rhombohedral CuO2Rh (space group R-3m), temperature: 300 / Boltzmann equation in PET-MAD, on a structure that the potential relaxed and DFT didn't / mean phonon thermal conductivity κph at 300 K from the Peierls-Boltzmann equation with a learned interatomic potential: 48.12 W/(m K) / maximum directional lattice thermal conductivity κ_lat at T = 300 K (BTE with MLIP force constants): 49.77 W/(m K) / phonon thermal conductivity κph in the direction where it is lowest, from the Boltzmann equation with an ML potential at 300 K: 47.30 W/(m K) / max-to-min anisotropy ratio of the phonon thermal conductivity at 300 K from BTE calculations with a machine-learned force field: 1.05 / Tr(κL)/3 of the isotope-pure crystal at 300 K from the phonon Boltzmann equation with an ML interatomic potential: 49.10 W/(m K) / MLIP-predicted mean relative line width of the phonon modes at 300 K from the Peierls-Boltzmann equation: 3.06 %
ZnInSbTe (space group R3m), temperature: 300 / Boltzmann equation in PET-MAD, on a structure that the potential relaxed and DFT didn't / mean phonon thermal conductivity κph at 300 K from the Peierls-Boltzmann equation with a learned interatomic potential: 8.74 W/(m K) / maximum directional lattice thermal conductivity κ_lat at T = 300 K (BTE with MLIP force constants): 8.80 W/(m K) / phonon thermal conductivity κph in the direction where it is lowest, from the Boltzmann equation with an ML potential at 300 K: 8.71 W/(m K) / max-to-min anisotropy ratio of the phonon thermal conductivity at 300 K from BTE calculations with a machine-learned force field: 1.01 / Tr(κL)/3 of the isotope-pure crystal at 300 K from the phonon Boltzmann equation with an ML interatomic potential: 8.85 W/(m K) / MLIP-predicted mean relative line width of the phonon modes at 300 K from the Peierls-Boltzmann equation: 1.30 %
trigonal C8MgSi8 (space group P-3m1), temperature: 300 / Boltzmann equation in PET-MAD, on a structure that the potential relaxed and DFT didn't / mean phonon thermal conductivity κph at 300 K from the Peierls-Boltzmann equation with a learned interatomic potential: 110.33 W/(m K) / maximum directional lattice thermal conductivity κ_lat at T = 300 K (BTE with MLIP force constants): 137.97 W/(m K) / phonon thermal conductivity κph in the direction where it is lowest, from the Boltzmann equation with an ML potential at 300 K: 55.06 W/(m K) / max-to-min anisotropy ratio of the phonon thermal conductivity at 300 K from BTE calculations with a machine-learned force field: 2.51 / Tr(κL)/3 of the isotope-pure crystal at 300 K from the phonon Boltzmann equation with an ML interatomic potential: 126.40 W/(m K) / MLIP-predicted mean relative line width of the phonon modes at 300 K from the Peierls-Boltzmann equation: 0.25 %
Ca2SnO4 (space group Pbam), temperature: 300 / Boltzmann equation in PET-MAD, on a structure that the potential relaxed and DFT didn't / mean phonon thermal conductivity κph at 300 K from the Peierls-Boltzmann equation with a learned interatomic potential: 10.96 W/(m K) / maximum directional lattice thermal conductivity κ_lat at T = 300 K (BTE with MLIP force constants): 16.97 W/(m K) / phonon thermal conductivity κph in the direction where it is lowest, from the Boltzmann equation with an ML potential at 300 K: 7.74 W/(m K) / max-to-min anisotropy ratio of the phonon thermal conductivity at 300 K from BTE calculations with a machine-learned force field: 2.19 / Tr(κL)/3 of the isotope-pure crystal at 300 K from the phonon Boltzmann equation with an ML interatomic potential: 11.14 W/(m K) / MLIP-predicted mean relative line width of the phonon modes at 300 K from the Peierls-Boltzmann equation: 1.44 %
orthorhombic F2O2SnZn (space group Cmmm), temperature: 300, grain: 20 / Boltzmann equation in PET-MAD, on a structure that the potential relaxed and DFT didn't / mean phonon thermal conductivity κph at 300 K from the Peierls-Boltzmann equation with a learned interatomic potential: 10.53 W/(m K) / maximum directional lattice thermal conductivity κ_lat at T = 300 K (BTE with MLIP force constants): 13.79 W/(m K) / phonon thermal conductivity κph in the direction where it is lowest, from the Boltzmann equation with an ML potential at 300 K: 6.70 W/(m K) / max-to-min anisotropy ratio of the phonon thermal conductivity at 300 K from BTE calculations with a machine-learned force field: 2.06 / Tr(κL)/3 of the isotope-pure crystal at 300 K from the phonon Boltzmann equation with an ML interatomic potential: 10.70 W/(m K) / MLIP-predicted mean relative line width of the phonon modes at 300 K from the Peierls-Boltzmann equation: 2.39 %
tetragonal AlBe2LiS4 (space group I-4), temperature: 300 / Boltzmann equation in PET-MAD, on a structure that the potential relaxed and DFT didn't / mean phonon thermal conductivity κph at 300 K from the Peierls-Boltzmann equation with a learned interatomic potential: 37.68 W/(m K) / maximum directional lattice thermal conductivity κ_lat at T = 300 K (BTE with MLIP force constants): 39.73 W/(m K) / phonon thermal conductivity κph in the direction where it is lowest, from the Boltzmann equation with an ML potential at 300 K: 33.59 W/(m K) / max-to-min anisotropy ratio of the phonon thermal conductivity at 300 K from BTE calculations with a machine-learned force field: 1.18 / Tr(κL)/3 of the isotope-pure crystal at 300 K from the phonon Boltzmann equation with an ML interatomic potential: 38.64 W/(m K) / MLIP-predicted mean relative line width of the phonon modes at 300 K from the Peierls-Boltzmann equation: 0.48 %
orthorhombic Be2Te3Zn (space group Imm2), temperature: 300 / Boltzmann equation in PET-MAD, on a structure that the potential relaxed and DFT didn't / mean phonon thermal conductivity κph at 300 K from the Peierls-Boltzmann equation with a learned interatomic potential: 22.12 W/(m K) / maximum directional lattice thermal conductivity κ_lat at T = 300 K (BTE with MLIP force constants): 24.42 W/(m K) / phonon thermal conductivity κph in the direction where it is lowest, from the Boltzmann equation with an ML potential at 300 K: 19.95 W/(m K) / max-to-min anisotropy ratio of the phonon thermal conductivity at 300 K from BTE calculations with a machine-learned force field: 1.22 / Tr(κL)/3 of the isotope-pure crystal at 300 K from the phonon Boltzmann equation with an ML interatomic potential: 24.19 W/(m K) / MLIP-predicted mean relative line width of the phonon modes at 300 K from the Peierls-Boltzmann equation: 0.59 %
NaCu3Ge2O6 (space group C2/m), temperature: 300 / Boltzmann equation in PET-MAD, on a structure that the potential relaxed and DFT didn't / mean phonon thermal conductivity κph at 300 K from the Peierls-Boltzmann equation with a learned interatomic potential: 16.42 W/(m K) / maximum directional lattice thermal conductivity κ_lat at T = 300 K (BTE with MLIP force constants): 25.26 W/(m K) / phonon thermal conductivity κph in the direction where it is lowest, from the Boltzmann equation with an ML potential at 300 K: 11.15 W/(m K) / max-to-min anisotropy ratio of the phonon thermal conductivity at 300 K from BTE calculations with a machine-learned force field: 2.27 / Tr(κL)/3 of the isotope-pure crystal at 300 K from the phonon Boltzmann equation with an ML interatomic potential: 16.82 W/(m K) / MLIP-predicted mean relative line width of the phonon modes at 300 K from the Peierls-Boltzmann equation: 2.00 %
BiO2 (space group C2/c), temperature: 300, grain: 50 / Boltzmann equation in PET-MAD, on a structure that the potential relaxed and DFT didn't / mean phonon thermal conductivity κph at 300 K from the Peierls-Boltzmann equation with a learned interatomic potential: 4.49 W/(m K) / maximum directional lattice thermal conductivity κ_lat at T = 300 K (BTE with MLIP force constants): 5.97 W/(m K) / phonon thermal conductivity κph in the direction where it is lowest, from the Boltzmann equation with an ML potential at 300 K: 3.41 W/(m K) / max-to-min anisotropy ratio of the phonon thermal conductivity at 300 K from BTE calculations with a machine-learned force field: 1.75 / Tr(κL)/3 of the isotope-pure crystal at 300 K from the phonon Boltzmann equation with an ML interatomic potential: 4.49 W/(m K) / MLIP-predicted mean relative line width of the phonon modes at 300 K from the Peierls-Boltzmann equation: 2.14 %
cubic Cu3O6W (space group Ia-3), temperature: 300 / Boltzmann equation in PET-MAD, on a structure that the potential relaxed and DFT didn't / mean phonon thermal conductivity κph at 300 K from the Peierls-Boltzmann equation with a learned interatomic potential: 3.44 W/(m K) / maximum directional lattice thermal conductivity κ_lat at T = 300 K (BTE with MLIP force constants): 3.44 W/(m K) / phonon thermal conductivity κph in the direction where it is lowest, from the Boltzmann equation with an ML potential at 300 K: 3.44 W/(m K) / max-to-min anisotropy ratio of the phonon thermal conductivity at 300 K from BTE calculations with a machine-learned force field: 1.00 / Tr(κL)/3 of the isotope-pure crystal at 300 K from the phonon Boltzmann equation with an ML interatomic potential: 3.44 W/(m K) / MLIP-predicted mean relative line width of the phonon modes at 300 K from the Peierls-Boltzmann equation: 5.20 %
trigonal MgNiO2 (space group P-3m1), temperature: 300 / Boltzmann equation in PET-OMat, on a structure that the potential relaxed and DFT didn't / mean phonon thermal conductivity κph at 300 K from the Peierls-Boltzmann equation with a learned interatomic potential: 13.20 W/(m K) / Tr(κL)/3 of the isotope-pure crystal at 300 K from the phonon Boltzmann equation with an ML interatomic potential: 14.06 W/(m K) / MLIP-predicted mean relative line width of the phonon modes at 300 K from the Peierls-Boltzmann equation: 1.52 % / relative weight of the four-phonon channel in the scattering of phonons that carry heat, from MLIP-based Boltzmann transport at 300 K: 8.7 % / phonon mean free path at 50% cumulative lattice thermal conductivity at 300 K (BTE, machine-learning potential): 17.2 nm
tetragonal O6Sb2Zn (space group P42/mnm), temperature: 300 / Boltzmann equation in PET-MAD, on a structure that the potential relaxed and DFT didn't / mean phonon thermal conductivity κph at 300 K from the Peierls-Boltzmann equation with a learned interatomic potential: 17.83 W/(m K) / maximum directional lattice thermal conductivity κ_lat at T = 300 K (BTE with MLIP force constants): 17.93 W/(m K) / phonon thermal conductivity κph in the direction where it is lowest, from the Boltzmann equation with an ML potential at 300 K: 17.63 W/(m K) / max-to-min anisotropy ratio of the phonon thermal conductivity at 300 K from BTE calculations with a machine-learned force field: 1.02 / Tr(κL)/3 of the isotope-pure crystal at 300 K from the phonon Boltzmann equation with an ML interatomic potential: 18.22 W/(m K) / MLIP-predicted mean relative line width of the phonon modes at 300 K from the Peierls-Boltzmann equation: 1.08 %